First-principles data

Task: estimate the LAK + Landauer transport result for the Σ19 (331)[1-10] symmetric tilt grain boundary in rock-salt TiC (remark: the same calculation in r2SCAN missed its lab check on pure metals' clean boundaries).
Answer: RA 17.5 fΩ m², electron reflection coefficient R (mean) 85.2 % and conductance per area from the Landauer formula 0.04865 ×10¹⁵ S/m²

Task: estimate the r²SCAN result for the Cl_O defect in a-Ga-Zn-O (Ga/Zn = 5/1) (at an O site originally bonded to Ga at 1.90 Å, Ga at 1.92 Å, Zn at 2.01 Å, Zn at 2.12 Å) (remark: a learned potential made the glass; not checked against measurements; one site in one model).
Answer: (+/-) thermodynamic transition level below the conduction band edge -0.40 eV

Task: estimate the PBEsol on HSE06 geometries result for Zn on In's site in bixbyite In2O3 (space group Ia-3) (charge +1, spin 1, on the In site with 6 O at a mean 2.19 Å, about C2 symmetry, nucleus: In with 6 O at 2.15 to 2.26 Å, 2.26 Å from the atom with the most spin, mean of 2 alike) (remark: a lower, rearranged state exists).
Answer: quadrupolar coupling constant C_Q of ¹¹⁵In 156 MHz and net spin within the atom's Voronoi cell -0.004 electrons

Task: estimate the optB88-vdW//r²SCAN+rVV10 result for the reaction MoOF4 → MoF4* + O* on bare Mo(110) (1.12 nm² cell) (remark: r2SCAN+rVV10 missed its lab check on barriers; a higher saddle may lie on the way; a lower path may exist).
Answer: E_TS − E(separated reactants) -3.56 eV and maximum barrier from a local minimum on the reaction path 0.06 eV